## 4H-SiC [P63mc, hexagonal], v_C-P_C pair, 4H host, C1-symmetric defect of net charge -1
RPBE at r2SCAN's lattice results
remark: the structure may be metastable in r2SCAN
average distance between the defect P atom and 3 neighboring Si atoms: 2.163 Å